Crystal, Space group, Case, Functional, Remark, Result
VNi3, Pmmn, -, LDA (VWN), -, "near-Fermi-level density of states (DOS, window half-width ≈ 0.2 eV) 0.838 states/eV per atom"
YZnRhGe2, I-4m2, "(100) surface, 8.0 Å film", HSE06, -, "near-Fermi-level density of states (DOS, window half-width ≈ 0.2 eV) 0.284 states/eV per atom"
tetragonal MnPt4Ni5(101) surface, P4/m, 9.2 Å slab, r2SCAN, -, "near-Fermi-level density of states (DOS, window half-width ≈ 0.2 eV) 0.855 states/eV per atom; spin polarization near the Fermi level -55.98 %"
Hf2NiCu3Al2, P3m1, "(11-20) surface, 4.1 Å film", PBEsol, -, "near-Fermi-level density of states (DOS, window half-width ≈ 0.2 eV) 0.732 states/eV per atom"
tetragonal Rb2TcCl2Br4(101) surface, I4/mmm, 11.7 Å slab, LDA, -, "near-Fermi-level density of states (DOS, window half-width ≈ 0.2 eV) 1.169 states/eV per atom"
tetragonal Zr8Au(100) surface, I4/mmm, 9.5 Å slab, mBEEF, -, "near-Fermi-level density of states (DOS, window half-width ≈ 0.2 eV) 1.271 states/eV per atom"
tetragonal Ni4Cu, I4/m, -, HSE06, "doubtful: the cells may be in different spin or electronic states, so their differences needn't come from the stated change", "near-Fermi-level density of states (DOS, window half-width ≈ 0.2 eV) 0.370 states/eV per atom; spin polarization near the Fermi level -42.70 %; largest atomic spin magnetic moment 0.845 μB"
orthorhombic Hf2ZnC(001) surface, Cmcm, 8.9 Å slab, r2SCAN, -, "near-Fermi-level density of states (DOS, window half-width ≈ 0.2 eV) 0.457 states/eV per atom"